First-principles data

compound; symmetry; method; result
InBiO₄; Cmcm; MACE-MPA-0 (machine-learned potential); lowest optical phonon frequency at Γ (imaginary shown as negative) 58.67 1/cm
RbKS; F4̄3m; PET-OMat-S (machine-learned potential); "shear modulus (VRH average) 7.43 GPa; aggregate Young's modulus Y (VRH) 19.43 GPa; second-order elastic constant C11 30.68 GPa; second-order elastic constant C12 9.99 GPa; second-order elastic constant C44 5.93 GPa; ν_VRH 0.308"